According to B3LYP-D4/C-PCM with 12 explicit outer waters, [Au(C₃H₃N₂)₂]− in water (linear, singlet, ligand bound by 2 ring N; ligand, in any protonation state: pyrazole) has a mean gold–ring nitrogen bond length of 2.022 angstrom, a number of solute–H···OH₂ hydrogen bonds to the outer waters of 0.00 and a number of solute–outer water hydrogen bonds with the solute as acceptor of 3.